Simulation summary

MS2 run on hexagonal ordered Pd3Zn0.5Hg0.5 in No. 187 (remark: doubtful: it includes the strain energy of another functional's geometry) finished: alloy formation enthalpy from the P63/mmc parent compounds Pd3Zn and Pd3Hg = 21.67 meV per atom
PBE0@PBE run on (110) zinc-blende GaP surface in No. 216, 11.7 Å film finished: CBM depth below vacuum = 3.58 eV [experiment: electron affinity = 3.45 eV (single crystal, (110) face, cleaved surface, approximate preliminary value, photoemission)]
DFT-LDA run on trigonal SSeZr in No. 156, neutral Va_{S}, 27-atom cell finished: total spin magnetic moment of the cell = 0.000 Bohr magnetons, maximum spin magnetic moment on a single atom = 0.000 Bohr magnetons
HSE06@PBE run on rhombohedral ordered Cd0.5Zn0.5Te in No. 160 finished: theoretical largest energy gap near the Fermi level = 1.434 eV, theoretical occupied-unoccupied gap = 1.434 eV
GGA-PBE run on (11-20) hexagonal AlB2 surface in No. 191, 10.5 Å film finished: WF = 4.64 eV
HSEsol run on ilmenite FeO3Ti in No. 148, Ru_{Fe}, 1 in 8 finished: total spin magnetic moment of the cell = 28 Bohr magnetons, maximum spin magnetic moment on a single atom = 3.453 Bohr magnetons
GGA-PBE run on hP12-B2W in No. 194, C_{B} (site 2 of 3), 1 in 32 finished: density of states within about 0.4 eV of the Fermi energy = 0.306 states/eV per atom
PW91 run on tetragonal GeP2Zn in No. 115, S_{P}, 1 in 16 (remark: doubtful: it includes the strain energy of another functional's geometry) finished: substitutional energy = -0.03 eV
optB88-vdW run on 3R-NbS2, 2D sheet, 2 layers finished: cleaving energy = 0.48 J/m^2
GGA-PBEsol run on cubic ordered LuSb0.75P0.25 in No. 221, Hf_{Lu} (next to 6 Sb), 1 in 16 finished: unit-cell edge length a = 5.857 Å, average distance from the dopant site to its 6 nearest neighbors = 2.883 Å, change in average atomic volume = -1.025 %
GGA-PBEsol run on trigonal C3Ta2Ti in No. 164, P_{C} (next to 3 Ta and 3 Ti), 1 in 12 finished: density of states within about 0.4 eV of the Fermi energy = 0.335 states/eV per atom
WC run on (111) cubic Cs2I6Zr surface in No. 225, 13.3 Å film finished: ionization energy = 5.55 eV
MACE-MPA-0+D3(BJ) (machine-learned potential) run on monoclinic AlCu3In2O6 in No. 12 finished: E_f = -1.54 eV per atom
GGA-PBEsol run on (100) tetragonal Ga4Sr surface in No. 139, 8.8 Å film (remark: doubtful) finished: density of states within about 0.2 eV of the Fermi energy = 0.379 states/eV per atom
HSE06@PBE run on rhombohedral BiInSe2Te in No. 160, 2D sheet, 3 layers finished: theoretical smallest direct gap = 1.477 eV
GGA-PBE run on monoclinic GeN4SiSn in No. 6, Sb_{Ge} (site 1 of 2), 1 in 4 finished: unit-cell edge length a = 8.359 Å, length of lattice vector b = 3.191 Å, length of lattice vector c = 8.248 Å, average distance from the dopant site to its 4 nearest neighbors = 2.051 Å, change in average atomic volume = 2.675 %